DFT results

We ran DFT (PBEsol) on BaPbTiSnO6 in Pmmm (remark: doubtful: the cell and its end members may not have kept one structure) and found that its energy of mixing from Ba2TiSnO6 and Pb2TiSnO6 in the P4/mmm structure is 1.066 meV/atom.